ordered TaSi₁.₅Ge₀.₅ (space group Amm2, #38) / RPA@r²SCAN / alloy formation enthalpy from the I4/mmm parent compounds TaGe₂ and TaSi₂: 8.866 meV/atom